MgCdO2 (space group I41/amd) / r²SCAN / net spin moment: 0.00 μB per atom
BaSc<sub>2</sub>Si<sub>3</sub>O<sub>10</sub> (space group P2<sub>1</sub>/m, #11) / r²SCAN / net spin moment: 0.00 μB per atom
niobium osmium boride Nb<sub>2</sub>OsB<sub>2</sub> (space group P4/mnc, #128) / r²SCAN / net spin moment: 0.00 μB per atom
calcium bismuth vanadium oxide CaBi<sub>6</sub>V<sub>4</sub>O<sub>20</sub> (space group P-1, #2) / HSE06 / net spin moment: 0.00 μB per atom
Hf<sub>2</sub>MoIn intermetallic (space group Fm-3m, #225) / r²SCAN / net spin moment: 0.00 μB per atom
manganese cobalt germanide Mn<sub>3</sub>CoGe (space group P2<sub>1</sub>3, #198) / r²SCAN (remark: the magnetic order is undecided) / net spin moment: 1.63 μB per atom
lead tin oxide PbSnO<sub>4</sub> (space group Cmmm, #65) / r²SCAN / net spin moment: 0.00 μB per atom
TlNbO4 (space group P2/c) / r²SCAN / net spin moment: 0.00 μB per atom
hafnium iridium silicide Hf<sub>4</sub>Ir<sub>7</sub>Si<sub>6</sub> (space group Im-3m, #229) / r²SCAN / net spin moment: 0.00 μB per atom
ordered Hg<sub>0.5</sub>Zn<sub>0.5</sub>SiP<sub>2</sub> (space group I-4, #82) / HSE06 / net spin moment: 0.00 μB per atom
Mo2O3 (space group R-3c) / r2SCAN+U / net spin moment: 0.00 μB per atom
neodymium cobalt oxide Nd<sub>5</sub>Co<sub>2</sub>O<sub>12</sub> (space group C2/m, #12) / HSE06 (remark: 4f moments left out) / net spin moment: 0.00 μB per atom
NaHgAsO4 (space group Cmcm) / r²SCAN / net spin moment: 0.00 μB per atom
yttrium vanadium oxide Y<sub>2</sub>V<sub>2</sub>O<sub>7</sub> (space group P-1, #2) / r2SCAN+U (remark: the magnetic order is undecided) / net spin moment: 0.18 μB per atom
lithium indium telluride (space group I-42d, #122) / HSE06+D3 / net spin moment: 0.00 μB per atom
barium magnesium selenide BaMg<sub>2</sub>Se<sub>3</sub> (space group Immm, #71) / r2SCAN+rVV10 / net spin moment: 0.00 μB per atom
scandium iridium boride ScIr<sub>3</sub>B<sub>2</sub> (space group P6/mmm, #191) / r²SCAN (remark: the magnetic order is undecided) / net spin moment: 0.00 μB per atom
thorium molybdenum carbide ThMoC<sub>2</sub> (space group Pnma, #62) / r²SCAN / net spin moment: 0.00 μB per atom
Nb3Al3C (space group Fd-3m) / r²SCAN / net spin moment: 0.00 μB per atom
Ca2RhCu3 (space group R-3m) / r²SCAN / net spin moment: 0.00 μB per atom
Li<sub>2</sub>HgGeSe<sub>2</sub>S<sub>2</sub> (space group C2, #5) / r²SCAN / net spin moment: 0.00 μB per atom
ScZr3N4 (space group Pm-3m) / r²SCAN / net spin moment: 0.00 μB per atom
Sm2Co2Ga (space group Immm) / r²SCAN (remark: 4f moments left out) / net spin moment: 0.49 μB per atom
platinum vanadium oxide PtVO<sub>4</sub> (space group Cmmm, #65) / r2SCAN+U / net spin moment: 0.00 μB per atom
Dy<sub>3</sub>Cu<sub>2</sub>Ga<sub>3</sub> intermetallic (space group Cmcm, #63) / r²SCAN (remark: 4f moments left out) / net spin moment: 0.00 μB per atom
Ba<sub>2</sub>NF (space group R-3m, #166) / r2SCAN+rVV10 / net spin moment: 0.00 μB per atom
sodium bismuth oxide Na<sub>2</sub>Bi<sub>4</sub>O<sub>7</sub> (space group C2/c, #15) / r²SCAN / net spin moment: 0.00 μB per atom
YPd<sub>2</sub>Al intermetallic (space group Fm-3m, #225) / r²SCAN / net spin moment: 0.00 μB per atom
gadolinium copper oxide Gd<sub>3</sub>CuO<sub>6</sub> (space group P-1, #2) / r2SCAN+U / net spin moment: 0.00 μB per atom
barium tantalum oxide Ba<sub>2</sub>Ta<sub>5</sub>O<sub>9</sub> (space group P4/mmm, #123) / r²SCAN / net spin moment: 0.00 μB per atom
CrO2 (space group Pnma) / r2SCAN+U / net spin moment: 0.67 μB per atom; vs measured: CrO2 (P42/mnm): saturation moment per atom = 0.67 μB (approximate)
yttrium titanium oxide YTi<sub>2</sub>O<sub>5</sub> (space group Pmn2<sub>1</sub>, #31) / r2SCAN+U / net spin moment: 0.00 μB per atom